Q: What does HSE06 + SOC give for Al0.625Ga0.375As0.125P0.875/In0.125Ga0.875As on GaAs(110)?
A: The conduction-band offset (In0.125Ga0.875As minus Al0.625Ga0.375As0.125P0.875) is -0.174 eV, the valence-band offset (Al0.625Ga0.375As0.125P0.875 minus In0.125Ga0.875As) is -0.698 eV, the calculated band gap Eg of Al0.625Ga0.375As0.125P0.875 is 1.979 eV and the calculated band gap Eg of In0.125Ga0.875As is 1.108 eV.

Q: What does r2SCAN+rVV10 give for a hexagonal Ti(0001)/tetragonal MoSi2(110) stack?
A: The work of separation W_sep is 4.69 J/m^2, the smallest cross-interface atomic separation is 2.44 Å and the contact potential difference Φ(Ti) − Φ(MoSi2) is 0.47 eV.